First-principles data

1. orthorhombic ordered W$_{0.5}$Mo$_{0.5}$N [Imm2, orthorhombic], (001)-plane biaxial strain: +1.2%: DFT (PBE) density of states N(E) averaged over approximately E$_{F}$ ± 0.2 eV 0.548 states/eV per atom, ⟨v$_{F}$⟩ 5.641 10⁵ m/s, E(ε) − E(0) 6.467 meV/atom, ⟨σ$_{∥}$⟩ (tension positive) 8.848 GPa
2. rock-salt ZnO [Fm$\bar{3}$m, cubic]: SCAN (remark: doubtful: it includes the strain energy of another functional's geometry) formation energy per atom -1.54 eV atom⁻¹; vs measured: ZnO (hexagonal, P63mc): formation enthalpy = -350.5 kJ/mol (298 K)